{"compound": "activated complex through which H₂ oxidatively adds to CuI in the gas phase to yield CuH₂I", "system": "triplet path", "method": "ωB97X-D3(BJ)", "modulus of the imaginary frequency ω‡ [1/cm]": 1271, "Σq_Hirshfeld (atoms of reactant 1) [e]": 0.18, "net spin population (α − β) on the first reactant moiety": 1.38}
{"compound": "transition state of the gas-phase silylation Ni(acac)2 + Si2H6 → Ni(SiH3)(acac) + SiH3OC(CH3)(CHC(CH3)(O))", "system": "triplet path; acac: acetylacetonate", "method": "ωB97X-D3(BJ)", "modulus of the imaginary frequency ω‡ [1/cm]": 142, "Ni–Si bond length (additional bond between the reactants) [angstrom]": 2.71, "Ni-Si Mayer bond order (extra bond between the reactants)": 0.23, "Σq_Hirshfeld (atoms of reactant 1) [e]": 0.17, "net spin population (α − β) on the first reactant moiety": 1.86}
{"compound": "MoOF₄ + SiH₄ → MoO(SiH₃)F₃ + HF silylation transition state in the gas phase", "system": "singlet path", "method": "ωB97X-V", "modulus of the imaginary frequency ω‡ [1/cm]": 1230, "Mo–H bond length (additional bond between the reactants) [angstrom]": 1.95, "Mo-H Mayer bond order (extra bond between the reactants)": 0.23, "Σq_Hirshfeld (atoms of reactant 1) [e]": -0.12}
{"compound": "[HCl···cyclo-(CH₂SiH₂CH₂SiH₂)]‡ transition state on the gas-phase pathway to CH₃SiH₂CH₂SiH₂Cl", "system": "singlet path; second reactant: a molecular model of a carbosilane ring of two Si; surface modeled: a low-k organosilicate", "method": "ωB97X-D3(BJ)", "modulus of the imaginary frequency ω‡ [1/cm]": 351, "H–Si bond length (additional bond between the reactants) [angstrom]": 1.85, "H-Si Mayer bond order (extra bond between the reactants)": 0.17, "Σq_Hirshfeld (atoms of reactant 1) [e]": -0.30}
{"compound": "transition state of the gas-phase oxidative addition RhCp + CH3OH → RhH(CH3O)Cp", "system": "singlet path", "method": "ωB97X-D3(BJ)", "modulus of the imaginary frequency ω‡ [1/cm]": 1294, "Rh–C bond length (additional bond between the reactants) [angstrom]": 2.31, "Rh-C Mayer bond order (extra bond between the reactants)": 0.24, "Rh–H bond length (additional bond between the reactants) [angstrom]": 1.86, "Rh-H Mayer bond order (extra bond between the reactants)": 0.23, "Σq_Hirshfeld (atoms of reactant 1) [e]": 0.09}
{"compound": "transition state of the gas-phase abstraction Ru(dmpd)2 + H → Ru(CH3C(CH2)CHC(CH2)CH2)(dmpd) + H2", "system": "doublet path; dmpd: 2,4-dimethylpentadienyl", "method": "ωB97X-D3(BJ)", "modulus of the imaginary frequency ω‡ [1/cm]": 1395, "Σq_Hirshfeld (atoms of reactant 1) [e]": 0.02, "net spin population (α − β) on the first reactant moiety": 0.61}
{"compound": "the transition state of the gas-phase reaction WF6 + cyclo[CH2SiH2CH2SiH2] → W(CH2SiH2CH2SiH2F)F5", "system": "singlet path; second reactant: a molecular model of a carbosilane ring of two Si; surface modeled: a low-k organosilicate", "method": "ωB97X-D3(BJ)", "modulus of the imaginary frequency ω‡ [1/cm]": 246, "Σq_Hirshfeld (atoms of reactant 1) [e]": -0.11}
{"compound": "transition state of the gas-phase ligand exchange Ir(acac)(CO)2 + SiH(CH3)3 → IrH(CO)2 + Si(CH3)3(OC(CH3)(CHC(CH3)(O)))", "system": "singlet path, step 2 of 2; acac: acetylacetonate", "method": "ωB97X-D3(BJ)", "modulus of the imaginary frequency ω‡ [1/cm]": 117, "Ir–Si bond length (additional bond between the reactants) [angstrom]": 2.61, "Ir-Si Mayer bond order (extra bond between the reactants)": 0.53, "Σq_Hirshfeld (atoms of reactant 1) [e]": 0.03}
{"compound": "the transition state of the gas-phase ligand exchange ScCl3 + SiH2I2 → ScCl2I + SiH2ClI", "system": "singlet path", "method": "ωB97X-D3(BJ)", "modulus of the imaginary frequency ω‡ [1/cm]": 139, "Σq_Hirshfeld (atoms of reactant 1) [e]": -0.10}
{"compound": "activated complex through which RuCl₂(CO)₃ and Si₂H₆ exchange ligands in the gas phase to form RuHCl(CO)₃ and SiH₃SiH₂Cl", "system": "singlet path", "method": "ωB97X-D3(BJ)", "modulus of the imaginary frequency ω‡ [1/cm]": 113, "Ru–Si bond length (additional bond between the reactants) [angstrom]": 2.92, "Ru-Si Mayer bond order (extra bond between the reactants)": 0.18, "Cl–Si bond length (additional bond between the reactants) [angstrom]": 2.64, "Cl-Si Mayer bond order (extra bond between the reactants)": 0.33, "Σq_Hirshfeld (atoms of reactant 1) [e]": 0.09}
{"compound": "the transition state of the gas-phase silylation CuCl + SiHCl3 → Cu(SiCl3) + HCl", "system": "singlet path", "method": "ωB97X-D3(BJ)", "modulus of the imaginary frequency ω‡ [1/cm]": 82, "Cu–Cl bond length (additional bond between the reactants) [angstrom]": 2.17, "Cu-Cl Mayer bond order (extra bond between the reactants)": 0.69, "Σq_Hirshfeld (atoms of reactant 1) [e]": 0.32}
{"compound": "the transition state of the gas-phase reaction Si(CH3)2(N(CH3)2)2 + cyclo[OSiH2OSiH2] → Si(CH3)2(N(CH3)2)(OSiH2OSiH2N(CH3)2)", "system": "singlet path; second reactant: a molecular model of a siloxane ring of two Si; surface modeled: silica", "method": "ωB97X-D3(BJ)", "modulus of the imaginary frequency ω‡ [1/cm]": 109, "Σq_Hirshfeld (atoms of reactant 1) [e]": 0.20}